Calculated properties

Task: estimate the SevenNet-l3i5 (machine-learned potential) result for trigonal TiNb₂N₃ [P-3m1].
Answer: bulk modulus B0 274 GPa